DFT (r2SCAN) predicts that a Zn atom (bonded to 4 O; 3.02 Å from the defect) at an O vacancy holding two H (charge +2; as one H on metal and a hydroxyl; the missing O was bonded to 4 Zn; nearest metals Zn at 1.9 Å, Zn at 2.0 Å, Zn at 2.4 Å, Zn at 2.7 Å and Zn at 3.5 Å) in a-GaZnO (Ga:Zn = 1:5) (remark: not checked against measurements; a learned potential made the glass; without the cell's charged background, about 0.2 eV higher per unit of positive charge; with the core hole its sign may differ) has an initial-state zinc 1s core-electron binding energy minus its mean value in the film without defects of 0.06 eV and a Zn 1s BE shift (initial state only, same atom, defective minus pristine) of 0.15 eV.